DFT results

When a (111̄) slab of monoclinic ZnPt₄Si₃ in Pm is calculated with DFT (r2SCAN), the γ_surf is 1.58 J/m2.

We ran DFT (r2SCAN) on a (111) slab of orthorhombic Ba₂HgB₂O₆ in Pnnm and found that its γ_surf is 0.40 J/m2.

When a (011) slab of triclinic ReHg₂O₅ in P1̄ is calculated with DFT (r2SCAN), the γ_surf is 0.29 J/m2.

We ran r2SCAN+rVV10 on a (100) slab of orthorhombic Nb₅SiSb₂ in Pnma and found that its γ_surf is 1.66 J/m2.